{"formula": "Bi3SbSe2Te4", "sg": "Cm", "case": "Sn replacing Bi (site 3 of 3), 1 in 9", "xc": "PBE+D3(BJ)", "lattice parameter a [Å]": 7.388, "unit-cell parameter b [Å]": 4.261, "lattice parameter c [Å]": 19.84, "⟨d_NN⟩ (dopant site, 6-fold coordination) [Å]": 3.087, "relative variation of the volume per atom [%]": -0.743}
{"formula": "Pt2SSe2Te", "sg": "P3m1", "case": "neutral Pt vacancy (next to 3 S and 3 Te), 24-atom cell, from the pure elements", "xc": "optB88-vdW", "formation enthalpy [eV]": 2.53}
{"formula": "Ga6P2NAs3", "sg": "P31m", "xc": "PBE", "mass density [g/cm³]": 4.887, "mean nearest-neighbor separation [Å]": 2.243, "lattice parameter a [Å]": 6.670, "lattice parameter c [Å]": 6.342, "average distance between P and its 4 nearest neighbours [Å]": 2.447, "average distance between N and its 4 nearest neighbours [Å]": 2.043}
{"formula": "ordered Sc0.6Al0.4N", "sg": "R-3m", "case": "Zn replacing Al, 16.7% Zn", "xc": "PBEsol", "theoretical widest band gap in the vicinity of the Fermi level [eV]": 0.383, "theoretical E_LUMO − E_HOMO [eV]": 0.000}
{"formula": "1T-PtSe2", "sg": "P-3m1", "case": "sheet, 2 layers", "xc": "r²SCAN", "ionization energy [eV]": 5.04}
{"formula": "KNO3-IV", "case": "(0 1 0) face, 5.3 Å film", "xc": "LDA", "mean nearest-neighbor separation [Å]": 1.536, "z_max − z_min of the slab's atomic positions [Å]": 4.535, "shortest interatomic distance [Å]": 1.243}
{"formula": "Sc2GeSiO7", "sg": "Cm", "xc": "LAK", "remark": "doubtful: it includes the strain energy of another functional's geometry", "E_f [eV/atom]": -3.15}
{"formula": "Cu2Se3S", "sg": "Pm", "xc": "PBE", "near-Fermi-level density of states (DOS, window half-width ≈ 0.4 eV) [states/eV per atom]": 0.480, "energy relative to the composition-weighted average of CuS2 and CuSe2 in their Pnnm forms [meV per atom]": 13.32}